| Crystal | Space group | Functional | Formation energy [eV per atom] |
|---|---|---|---|
| Cu$_{4}$Al$_{20}$TeS$_{31}$ | P1 | r2SCAN+rVV10 | -1.14 |
| Ga24RhB7N32 | P1 | HSE06 hybrid DFT | -0.47 |
| Ni$_{3}$Ir$_{2}$Zn$_{4}$GeSb | P3m1 | r2SCAN meta-GGA | -0.22 |
| Bi2Ti2O7 | Cc | r2SCAN meta-GGA | -2.42 |